crystal & space group & case & theory & magnetic-ion character at the poorer band edge in DMFT, set to 0 if gapless or if a wide band determines the gap [%] \\
\hline
tetragonal MnV$_2$O$_4$ & I4$_1$/amd & double counting: following, kelvin: 1200 & PBEsol+DMFT at 1200 K & 86 \\